DFT results

## a free-standing (101) film of 4 cation layers cut from polar orthorhombic (Pca21) HfO2, polar axis c, bare
one-shot HSE06 on r2SCAN+rVV10 orbitals and geometries results
remark: not checked against measurements
energy of the uncleaved crystal above the bulk monoclinic phase (space group P21/c): 71.9 meV per cation

## vacuum-separated Hf0.5Zr0.5O2 (011) slab containing 8 cation planes and constructed from the non-centrosymmetric orthorhombic structure (space group Pca2_1), c-axis polarization, alternating hafnium and zirconium planes, H2O uptake of 2 per 37 Å² per side
r2SCAN on r2SCAN+rVV10 geometries results
remark: not checked against measurements
energy of the uncleaved crystal above the bulk monoclinic phase (space group P21/c): 54.6 meV per cation